Computed values

Rb3AgS2 (space group R-3c) / r²SCAN+rVV10 / formation energy: -1.0 eV per atom
PbV(PO4)2 (space group C2/m) / r²SCAN+U / formation energy: -2.4 eV per atom
K4PdAs2S8 (space group P-1) / r²SCAN+rVV10 / formation energy: -0.8 eV per atom
C14H18O7 (space group P21) / r²SCAN+rVV10 / formation energy: -0.4 eV per atom
MnRhPtAl (space group I-4m2) / r2SCAN / formation energy: -0.9 eV per atom
Ca2NiRhGe4 (space group Amm2) / r2SCAN / formation energy: -0.6 eV per atom
Ti2Fe2Ir2ZnAl (space group P-4m2) / r2SCAN / formation energy: -0.6 eV per atom
U2Co3Si (space group P63/mmc) / r2SCAN / formation energy: -0.4 eV per atom